Simulation summary

Zr2PdIrCu2In2 (P-4m2, no. 115); HSE12s; density of states within about 0.2 eV of the Fermi level 0.412 states/eV per atom